DFT results

Within B3LYP, Cu8 Hf1 S12 Sn3 in P1, no. 1 is found to have a formation energy of -0.59 eV/atom.